Simulation summary

## ZrTiNi₂Si₂ in P4̄m2, fixed ZrTiPt₂Si₂ cell
N12 results
bulk elastic modulus: 77 GPa

## NaIn₃Sb₂Te₂ in P4̄m2, fixed AgIn₃Sb₂Te₂ cell
DFT-HSE06 results
computed E_gap: 1.11 eV